DFT results

With CCSD(T)//ωB97X-D3(BJ), we obtain for the gas-phase dissociative electron attachment e⁻ + As(NMe2)2 → As(NMe2)⁻ + NMe2 (remark: not checked against measurements) a thermodynamic threshold (T = 0 K) of 1.52 eV.
Calculations on the gas-phase dissociative ionization e⁻ + AlH2(NEtMe) → AlH(NEtMe) + H⁺ + 2 e⁻ with ωB97M-V//ωB97X-D3(BJ) (remark: not checked against measurements) yield a thermodynamic threshold (T = 0 K) of 17.19 eV.
With B2GP-PLYP-D3(BJ)//ωB97X-D3(BJ), we obtain for the gas-phase dissociative electron attachment e⁻ + n-C3F7I → C2F5 + CF2I⁻ (parent molecule: heptafluoro-1-iodopropane) (remark: not checked against measurements) a thermodynamic threshold (T = 0 K) of 1.20 eV.
Calculations on the gas-phase dissociative ionization e⁻ + Zr(CF3)(OMe)3 → Zr(OMe)3 + CF3⁺ + 2 e⁻ with B2GP-PLYP-D3(BJ)//ωB97X-D3(BJ) (remark: not checked against measurements) yield a thermodynamic threshold (T = 0 K) of 12.32 eV.
Calculations on the gas-phase dissociative ionization e⁻ + SnMe3(SMe) → SnMe2(SMe)⁺ + CH3 + 2 e⁻ with r2SCAN-D4//ωB97X-D3(BJ) (remark: not checked against measurements) yield a thermodynamic threshold (T = 0 K) of 8.95 eV.
Calculations on the gas-phase electron-impact dissociative ionization HfHCl + e⁻ → H⁺ + HfCl + 2e⁻ with ωB97M-V//ωB97X-D3(BJ) (remark: not checked against measurements; spin-contaminated) yield a thermodynamic threshold (T = 0 K) of 16.33 eV.
With PBE0-D3(BJ)//ωB97X-D3(BJ), we obtain for the gas-phase electron-impact dissociative ionization NHF + e⁻ → H⁺ + NF + 2e⁻ (remark: not checked against measurements) a thermodynamic threshold (T = 0 K) of 16.72 eV.
Calculations on dissociative electron ionisation of an isolated InF(OH) molecule into InF⁺, neutral OH and 2 outgoing electrons with CCSD(T)//ωB97X-D3(BJ) (remark: not checked against measurements) yield a thermodynamic threshold (T = 0 K) of 11.54 eV.
Calculations on e + GeH(C2H3) → GeH⁻ + C$_{2}$H$_{3}$ (dissociative attachment, gas phase) with r2SCAN-D4//ωB97X-D3(BJ) (remark: not checked against measurements) yield a thermodynamic threshold (T = 0 K) of 1.63 eV.
Calculations on the gas-phase ion-pair formation e⁻ + AsH2(NHtBu) → AsH2⁻ + NHtBu⁺ (rearranged) + e⁻ with CCSD(T)//ωB97X-D3(BJ) (remark: not checked against measurements) yield a thermodynamic threshold (T = 0 K) of 6.34 eV.
With PBE0-D3(BJ)//ωB97X-D3(BJ), we obtain for dissociative electron ionisation of an isolated Rh(OH)$_{2}$ molecule into Rh(OH)⁺, neutral OH and 2 outgoing electrons (remark: not checked against measurements; a ground state's spin is unsure) a thermodynamic threshold (T = 0 K) of 11.59 eV.
With CCSD(T)//ωB97X-D3(BJ), we obtain for the gas-phase ion-pair dissociation e⁻ + HfOCl$_{2}$ → HfOCl⁺ + Cl⁻ + e⁻ (remark: not checked against measurements) a thermodynamic threshold (T = 0 K) of 9.06 eV.